Computed values

[r2SCAN meta-GGA] amorphous InGaZnO_x (In/Ga/Zn molar ratio 2/1/2), O atom (bonded to 2 In and 1 Ga; 3.39 Å from the defect) at an O vacancy holding one H (charge -1; as H on metal; the missing O was bonded to 1 In, 1 Ga and 1 Zn; nearest metals Ga at 1.9 Å, Zn at 1.9 Å, In at 2.2 Å, In at 3.5 Å and Ga at 3.5 Å) (remark: such values missed their lab check; a learned potential made the glass; it may ionize in a larger cell; metals trap two of the electrons, and in HSE06 such forms are almost never as stable as charge +1): ¹⁷O QCC (C_Q) = 5.49 MHz, electric field gradient asymmetry parameter = 0.17
[r2SCAN meta-GGA] amorphous InGaZnO_x (In/Ga/Zn molar ratio 5/1/3), O atom (bonded to 1 Ga and 2 Zn; 2.49 Å from the defect) at interstitial H (charge +1; as a hydroxyl; nearest metals Zn at 2.4 Å, In at 2.7 Å, Ga at 2.8 Å, In at 2.8 Å and Zn at 3.0 Å) (remark: such values missed their lab check; a learned potential made the glass): ¹⁷O QCC (C_Q) = 4.54 MHz, electric field gradient asymmetry parameter = 0.60
[HSE06 on r2SCAN geometries] InGaZnO4 (amorphous, quench rate = 3 K/ps), O atom (bonded to 1 In, 1 Ga and 1 Zn; 2.89 Å from the defect) at interstitial H (charge +1; as a hydroxyl; nearest metals Zn at 2.4 Å, Zn at 2.4 Å, In at 2.5 Å, Ga at 2.6 Å and Ga at 2.9 Å) (remark: such values missed their lab check; a learned potential made the glass; includes a lasting rearrangement of the glass): ¹⁷O QCC (C_Q) = 3.56 MHz
[LAK on r2SCAN geometries] amorphous In-Ga-O with In:Ga = 3:1, O atom (bonded to 2 In and 1 Ga; 3.90 Å from the defect) at an O vacancy holding two H (charge +2; as one H on metal and a hydroxyl; the missing O was bonded to 1 In and 2 Ga; nearest metals In at 1.8 Å, Ga at 1.8 Å, Ga at 2.7 Å, Ga at 2.9 Å and Ga at 3.5 Å) (remark: such values missed their lab check; a learned potential made the glass): ¹⁷O QCC (C_Q) = 3.62 MHz
[HSE06 on r2SCAN geometries] amorphous InGaZnO_x (In/Ga/Zn molar ratio 4/1/1), O atom (bonded to 1 In, 1 Ga and 2 Zn; 3.65 Å from the defect) at an O vacancy (charge +2; the missing O was bonded to 3 In and 1 Zn; nearest metals In at 2.3 Å, In at 2.4 Å, In at 2.4 Å, Zn at 2.7 Å and Ga at 3.6 Å) (remark: such values missed their lab check; a learned potential made the glass; includes a lasting rearrangement of the glass): ¹⁷O QCC (C_Q) = -2.79 MHz
[HSE06 on r2SCAN geometries] amorphous InGaZnO_x (In/Ga/Zn molar ratio 10/1/1), O atom (bonded to 2 In and 1 Ga; 2.86 Å from the defect) at an O vacancy holding two H (charge 0; as two H on metals; the missing O was bonded to 3 In; nearest metals In at 1.7 Å, In at 2.3 Å, In at 2.3 Å, In at 3.1 Å and In at 3.6 Å) (remark: such values missed their lab check; a learned potential made the glass): ¹⁷O QCC (C_Q) = 5.51 MHz
[LAK on r2SCAN geometries] amorphous InGaZnO_x (In/Ga/Zn molar ratio 3/1/2), O atom (neighbours Ga at 1.83 Å (which has 4 O), Zn at 1.98 Å (4 O), In at 2.16 Å (5 O), In at 2.57 Å (5 O); 3.87 Å from the defect) at an O vacancy (charge +2; the missing O was bonded to 3 In and 1 Zn; nearest metals Zn at 1.9 Å, In at 2.3 Å, In at 2.4 Å, In at 2.6 Å and In at 3.4 Å) (remark: such values missed their lab check; a learned potential made the glass; includes a lasting rearrangement of the glass): ¹⁷O QCC (C_Q) = -3.53 MHz, electric field gradient asymmetry parameter = 0.40
[r2SCAN meta-GGA] In2O3 in the amorphous state, O atom (neighbours In at 2.08 Å (which has 5 O), In at 2.13 Å (5 O), In at 2.38 Å (6 O), In at 2.64 Å (6 O); 3.89 Å from the defect) at an O vacancy (charge 0; the missing O was bonded to 4 In; nearest metals In at 1.8 Å, In at 2.2 Å, In at 2.9 Å, In at 3.0 Å and In at 3.1 Å) (remark: such values missed their lab check; a learned potential made the glass; it may ionize in a larger cell; includes a lasting rearrangement of the glass; the sign means little, as η is near 1): ¹⁷O QCC (C_Q) = -4.22 MHz, electric field gradient asymmetry parameter = 0.89
[r2SCAN meta-GGA] amorphous InGaZnO_x (In/Ga/Zn molar ratio 1/2/1), O atom (bonded to 3 In; 2.90 Å from the defect) at an O vacancy holding two H (charge +2; as one H on metal and a hydroxyl; the missing O was bonded to 1 In, 2 Ga and 1 Zn; nearest metals Ga at 1.7 Å, Ga at 2.2 Å, In at 2.4 Å, Zn at 2.5 Å and Zn at 3.6 Å) (remark: such values missed their lab check; a learned potential made the glass): ¹⁷O QCC (C_Q) = 5.55 MHz, electric field gradient asymmetry parameter = 0.06
[r2SCAN meta-GGA] amorphous InGaZnO_x (In/Ga/Zn molar ratio 2/1/1), O atom (bonded to 1 In, 1 Ga and 2 Zn; 2.73 Å from the defect) at an O vacancy holding two H (charge 0; as two H on metals; the missing O was bonded to 2 In and 2 Zn; nearest metals Zn at 2.0 Å, In at 2.1 Å, In at 2.2 Å, Zn at 2.5 Å and Zn at 3.4 Å) (remark: such values missed their lab check; a learned potential made the glass): ¹⁷O QCC (C_Q) = 1.74 MHz, electric field gradient asymmetry parameter = 0.74
[LAK on r2SCAN geometries] amorphous In-Zn-O with In:Zn = 2:1, O atom (bonded to 4 In; 3.32 Å from the defect) at an O vacancy holding two H (charge +2; as one H on metal and a hydroxyl; the missing O was bonded to 2 In and 2 Zn; nearest metals In at 2.0 Å, Zn at 2.1 Å, In at 2.7 Å, Zn at 3.3 Å and Zn at 3.4 Å) (remark: such values missed their lab check; a learned potential made the glass): ¹⁷O QCC (C_Q) = -2.25 MHz
[HSE06 on r2SCAN geometries] amorphous Ga-Zn-O with Ga:Zn = 5:1, O atom (bonded to 3 Ga; 3.51 Å from the defect) at interstitial H (charge +1; as a hydroxyl; nearest metals Ga at 2.4 Å, Zn at 2.4 Å, Ga at 2.6 Å, Ga at 3.1 Å and Ga at 3.2 Å) (remark: such values missed their lab check; a learned potential made the glass): ¹⁷O QCC (C_Q) = 5.38 MHz